- Fm-3m SrSe (100) on top of I-4 InPS4 (100): r2SCAN+rVV10 with HSE06 band edges valence offset (film less substrate) 2.19 eV, conduction offset (film less substrate) 1.66 eV
- Mo0.5W0.5S2 on PtSeS: HSE06 with r2SCAN's spin-orbit shift calculated lower sheet's gap 2.11 eV, calculated upper sheet's gap 2.05 eV
- P4/nmm InBi (102) on top of 4H SiC (11-20): r2SCAN+rVV10 shortest distance across 2.22 Å, interface dipole -0.821 eV
- P4/nmm BiOF (001) on top of R-3c Al2O3 (11-23): r2SCAN+rVV10 work of separation 1.25 J/m², shortest distance across 1.75 Å, interface dipole -0.604 eV
- 2D heterostructure PtS2/MoTe2: r2SCAN+rVV10 binding energy 16.1 meV/Å², spacing 3.59 Å, interface dipole 0.194 eV
- Zn4BeS5 (#119): r2SCAN net moment 0.00 μB per atom
- Imma SiB3(010) on F-43m LiAlGe(110): r2SCAN+rVV10 with HSE06 band edges valence offset (film less substrate) -0.757 eV, conduction offset (film less substrate) 1.11 eV
- Pm-3m YAg (100) on top of I41/a BaWO4 (001): r2SCAN+rVV10 (remark: this method failed a lab check: work of separation) work of separation 1.13 J/m²
- C2/c Ta2O5(100) on Pbcn MgNb2O6(100): r2SCAN+rVV10 work of separation 1.63 J/m², shortest distance across 2.05 Å, interface dipole 1.84 eV
- CuMg in contact with amorphous ZrO2: r2SCAN (remark: a learned potential made the glass; this method failed a lab check: effective work function on HfO₂) effective work function 3.58 eV
- graphite–single-layer WSi2N4 interface: r2SCAN+rVV10 with HSE06 band edges (remark: this method failed a lab check: a barrier's change between two contacts, against spectra) electron barrier 1.60 eV, hole barrier 1.10 eV
- P63mc InN (11-20) on top of Pm-3m RbMnF3 (100): r2SCAN+rVV10 work of separation 1.63 J/m², shortest distance across 2.05 Å, interface dipole 0.740 eV